Formula	Space group	System	Method	Remark	Result
the reactant complex of the gas-phase protolysis ScCl3 + CH3SH → Sc(CH3S)Cl2 + HCl	-	singlet	ωB97M-V//ωB97X-D3(BJ)	not checked against measurements	relative enthalpy at 298 K (vs. separated reactants) -109.2 kJ/mol
MoI4 on the (110) surface of molybdenum precovered with 14.3 aluminum atoms per nm²	-	1.12 nm² cell	RPBE//rev-vdW-DF2	the same calculation in rev-vdW-DF2 missed its lab check on clean surfaces	Ead (negative = bound) -2.63 eV
cubic diamond (C)	-	boron–carbon defect pair (B_C–C_i), in its lowest form at each charge	DD-r2SCAN	-	(+/0) thermodynamic transition level above the valence band edge 1.22 eV; pressure coefficient of ε(+1/0) − EV 3 meV/GPa; pressure coefficient of EC − ε(+1/0) 2 meV/GPa
sphalerite (ZnS)	-	titanium at an interstitial site (Ti_i)	r2SCAN	-	dNN(Ti–S) at q = +4 2.25 angstrom; dNN(Ti–S) at q = +3 2.32 angstrom; dNN(Ti–Zn) at q = +2 2.60 angstrom; dNN(Ti–Zn) at q = +1 2.57 angstrom
hydroxylated α-Al2O3(1-102) surface with 4.1 terminal and 4.1 bridging OH groups per nm²	-	surface O atom (bonded to 2 Al, and to C of the adsorbate; 1.3 Å below the adsorbate-free surface's top heavy atom) beside intact adsorbed acetic acid, coverage 0.82 per nm²	r2SCAN+rVV10	a bond of the surface opens	shortest O–Al bond length 1.83 angstrom; longest O–Al bond 2.01 angstrom; substrate–adsorbate bond distance d(O–C) 1.42 angstrom
initially bare β-Si3N4(10-10), then modified (added HF: 0.8 per nm²)	-	recoil ejection of NH from the surface, kick along the outward normal to the group NH as a whole, which has 2 N-Si bonds to the surface and whose N lies 2.06 Å below the highest atom, 1.32 nm² cell at 0 K, one trajectory after a recoil of 9.198 eV	r2SCAN molecular dynamics	-	NH kinetic energy perpendicular to the surface at 91.62 fs 0.45 eV
atomic H adsorbed on Ru(0001) precovered with 1.3 cod per nm²	-	1.59 nm² cell, cod: 1,5-cyclooctadiene	optB88-vdW//rev-vdW-DF2	the same calculation in rev-vdW-DF2 missed its lab check on clean surfaces	H2(g)-referenced formation energy -0.55 eV
the gas-phase dissociative ionization e⁻ + W(CO)5(SMe2) → W(CO)4(SMe2) + CO⁺ + 2 e⁻	-	-	PBE0-D3(BJ)//ωB97X-D3(BJ)	not checked against measurements	thermochemical onset at 0 K 15.89 eV
MoSi2	I4/mmm	interstitial manganese diffusion	PBEsol on r2SCAN geometries	not checked against measurements; may not be converged with the cell's size; a lower path may be missing	formation energy of the highest transition state for Mn migration, referenced to bulk Mn 6.58 eV
IrF6* → IrF5* + F* step on IrSi(011) with Si termination, axes b < a < c, and 19.1 Ir per nm² preadsorbed	-	1.57 nm² cell	RPBE//rev-vdW-DF2	the surface itself rearranges; it binds differently on the clean surface; the clean surface's value is doubtful; the top lies below the separated reactants or products	ETS(covered) − ETS(clean), both relative to the gas phase 1.76 eV
α-cristobalite SiO2(101) surface with 4.9 single silanol groups per nm²	-	band of the bend of OH bonded to Mg and Si (the higher in wavenumber of 2 such; one mode per cell) at the reacting site after the step Mg-O-H* + HfCl4 → Mg-O-HfCl3* + HCl (earlier: MgCp2 binds at O-H and loses Cp as CpH, then H2O replaces the grafted group's Cp with OH, releasing CpH), 1.6 nm² cell	rev-vdW-DF2	such values missed their lab check in r2SCAN+rVV10; the product may have lower forms	ω_harm 1039 1/cm
monoclinic Ga2O3	-	vacancy–hydrogen defect pair (Vac_Ga–H_i), on the Ga site with 4 O neighbours at a mean 1.84 Å, net spin 2 μB at charge 0 and 1 μB at charge -1, in a metastable form at charge 0	HSE06	one charge is never the lowest (negative U); the spin is unsure; such values missed their lab check	Franck–Condon relaxation energy in charge state 0 after a vertical transition from charge state -1 1.00 eV; Huang–Rhys factor in charge state 0, starting from the geometry of charge state -1 24; effective vibrational quantum ħΩ at charge 0 along the generalized coordinate Q between charge states 0 and -1 34 meV; Franck–Condon relaxation energy in charge state -1 after a vertical transition from charge state 0 1.52 eV; Huang–Rhys factor in charge state -1, starting from the geometry of charge state 0 36; effective vibrational quantum ħΩ at charge -1 along the generalized coordinate Q between charge states 0 and -1 37 meV
aqueous [Fe(C2H7NO)2(H2O)2]²⁺	-	octahedral, quintet, ligand bound by 2 alcohol OH and 2 amine N, protonated at coordinated alcohol O ×2; ligand, in any protonation state: ethanolamine	B3LYP-D4/C-PCM with no outer waters	-	shortest bond length from Fe to the ligand's amine N 2.168 angstrom; longest Fe–N bond to the ligand's amino group 2.177 angstrom; shortest bond length from Fe to the ligand's alcohol OH 2.197 Å; longest bond length from Fe to the ligand's alcohol OH 2.249 Å; length of the shortest Fe–OH₂ bond 2.149 angstrom; maximum Fe–O(water) bond length 2.167 angstrom
amorphous indium tin oxide (In:Sn = 9:1 in atomic ratio) with interstitial hydrogen	-	mean over samples	r2SCAN	a learned potential made the glass; not checked against measurements; the RPA puts such levels lower in energy; some of its traps are shallow in r2SCAN, and may ionise in a larger cell	(+1/-1) charge transition level below the conduction band minimum, between the most stable site of each charge state -1.29 eV
V2N	P-31m	iron at an interstitial site (Fe_i)	r2SCAN	-	Fe Bader charge -1.18 e; magnetic moment on the Fe atom 0 μB; V_rel 12.9 Å3; minimum Fe-V distance 2.02 angstrom
gas-phase dissociation Ni(Me-amd)2 → Ni(Me-amd) + Me-amd	-	Me-amd: N,N'-dimethylacetamidinato	ωB97M-V//ωB97X-D3(BJ)	not checked against measurements	BDE at 0 K 3.60 eV
clean (111) surface of rhodium	-	surface Rh atom (bonded to H and 9 Rh; level with the adsorbate-free surface's top heavy atom; one of 2 alike) beside reacted MeSH (split into CH3S (on Rh) and H (on Rh)), coverage 1.01 per nm²	r2SCAN ΔSCF on r2SCAN+rVV10 geometries	its lab check passed, but had no case like this; other products may be lower	EB(Rh 3d5/2) (EF = 0, calibrated to one experimental line) 306.82 eV; Rh 3d5/2 core-level shift with respect to the substrate line -0.40 eV; initial-state contribution to the Rh 3d5/2 core-level shift relative to the substrate peak -0.45 eV; final-state component of the Rh 3d5/2 CLS (referenced to the substrate line) 0.05 eV
Ga-Zn-O in the amorphous phase (Ga:Zn at. ratio 2:1)	-	O atom (neighbours Ga at 1.81 Å (which has 3 O), Zn at 1.92 Å (4 O), Zn at 1.95 Å (4 O); 2.14 Å from the defect) at an O vacancy (charge +1; the missing O was bonded to 2 Ga and 1 Zn; nearest metals Ga at 1.7 Å, Ga at 1.8 Å, Zn at 2.1 Å, Zn at 3.1 Å and Ga at 3.3 Å)	r2SCAN	a learned potential made the glass; this form is never the stable one in HSE06	s-orbital spin population in the atom's PAW sphere 0.007 electrons; p-orbital spin population in the atom's PAW sphere 0.080 electrons
wurtzite GaN	P63mc	Ni on Ga's site, charge -1, 2 unpaired electrons	r2SCAN	-	on-site spring constant k_min of nickel in the most compliant direction 10.6 eV/Å²; on-site IFC of Ni (intermediate axis) 11.4 eV/Å²; Ni self-force constant along the stiffest principal axis 11.7 eV/Å²
NbAl3	I4/mmm	D022 structure, under a constant hydrostatic pressure of 4 GPa, in tension along [001], other stresses relaxed, stress and strain counted from the hydrostatic state	r2SCAN	past the first instability in r2SCAN	relative change in volume ΔV/V0 under 32.5% tensile strain 26.7 %
rutile SnO2	-	zirconium at an interstitial site (Zr_i), in the lowest form on its migration path	PBEsol	not checked against measurements	lowest principal elastic dipole moment at charge +4 and EF = Ev (positive sign: defect expands the lattice) 12.9 eV; second-largest principal value of the elastic dipole tensor Pij at q = +4 with the Fermi level at the valence band edge (positive sign for expansion) 18.7 eV; largest elastic dipole eigenvalue at charge +4, Fermi energy at the valence-band maximum (positive if the lattice expands) 26.6 eV
Ga-Zn-O in the amorphous phase (Ga:Zn at. ratio 1:2)	-	O atom (bonded to 4 Zn; 3.39 Å from the defect) at an O vacancy holding one H (charge -1; as H on metal; the missing O was bonded to 4 Zn; nearest metals Zn at 1.7 Å, Zn at 2.0 Å, Zn at 2.3 Å, Zn at 2.7 Å and Zn at 3.3 Å)	LAK on r2SCAN geometries	such values missed their lab check; a learned potential made the glass; it may ionize in a larger cell; metals trap two of the electrons, and in HSE06 such forms are almost never as stable as charge +1; includes a lasting rearrangement of the glass	¹⁷O quadrupolar coupling constant C_Q -2.44 MHz
MgO	-	hydrogen at an interstitial site (H_i), net spin 1 μB at charge 0 and 0 μB at charge -1	DD-r2SCAN	one charge is never the lowest (negative U); such values missed their lab check	0 K emission peak width (FWHM) for capture of a VBM hole by the -1 charge state 0.82 eV
HfO2/SiO2/Si0.75Ge0.25(001) (channel strained to Si)	-	Si atom (bonded to 1 F at 1.68 Å, 1 O at 1.69 Å, 2 Si at 2.47 to 2.61 Å and 1 Ge at 2.47 Å; bonded to the added F; 0.1 Å into the amorphous SiO2 from the Si0.75Ge0.25/SiO2 interface at the channel's upper face) at an O vacancy with added F (charge -1; 0.6 Å into the amorphous SiO2 from the Si0.75Ge0.25/SiO2 interface at the channel's upper face) in a stack	HSE06	one small model of the interface; the alloy is an ordered stand-in	ground-state intrinsic atomic orbital (IAO) charge on the silicon atom 0.93 e